[PBE] Al2In3P3As2 [R3m]: harmonic average of the effective mass of holes over crystal directions = 0.153 mₑ
[PBEsol] FeZr2 [I4/mcm]: D(E) averaged from about 0.2 eV below to about 0.2 eV above E_F = 0.982 states/eV per atom
[PBE] Ge4SSeTe2 [Cm], (010) surface, 4.0 Å film: IP = 4.49 eV
[RPBE] aluminum (Al) [Fm-3m], (001) surface plane, slab thickness = 12.1 Å: γ_surf = 0.86 J/m²; vs lab value: Al (Fm-3m): mean surface energy = 0.98 J/m² (solid-vapor surface)